DFT results

L12 Fe3Al (space group No. 221), Fe-site Pd (Pd_Fe), Pd doping level: 16.7%; r2SCAN; ⟨d_NN⟩ (dopant site, 12-fold coordination) 2.619 Å; change in average atomic volume 4.848 %
rhombohedral perovskite KNbO3, K-site Sc (Sc_K), 1 in every 7 substituted; r2SCAN (remark: doubtful: the result may have an error that comes from the set-up or the analysis); ⟨d_NN⟩ (dopant site, 12-fold coordination) 2.724 Å
HgP2 (space group P63/mmc), Ag substituting for Hg, 12.5% Ag; r2SCAN; ⟨d_NN⟩ (dopant site, 12-fold coordination) 3.378 Å; change in average atomic volume 3.515 %
zeta′-Au5Sn, Sn-site Pb (Pb_Sn), 1 in every 4 substituted; r2SCAN; ⟨d_NN⟩ (dopant site, 12-fold coordination) 3.038 Å; change in average atomic volume 1.320 %
BaTiO3 (space group C2221), Y substituting for Ba (site 1 of 2), 1 in 6; r2SCAN (remark: doubtful: the result may have an error that comes from the set-up or the analysis); ⟨d_NN⟩ (dopant site, 12-fold coordination) 2.781 Å
barium strontium titanium oxide (BaSr7Ti8O24) (space group No. 221), Sr-site Na (Na_Sr) (site 3 of 3), 1 in every 7 substituted; r2SCAN (remark: doubtful: a reported test of magnetic order or of stability may not show what is said of it); ⟨d_NN⟩ (dopant site, 12-fold coordination) 2.787 Å
Au3Ag12Cu intermetallic (space group No. 123), Ag-site Pd (Pd_Ag) (site 1 of 5), 1 in every 24 substituted; r2SCAN; ⟨d_NN⟩ (dopant site, 12-fold coordination) 2.815 Å; change in average atomic volume -0.491 %
iron manganese tin nitride (Fe2MnSnN) (space group No. 123), Sn-site Ga (Ga_Sn), Ga doping level: 25%; PBEsol; ⟨d_NN⟩ (dopant site, 12-fold coordination) 2.627 Å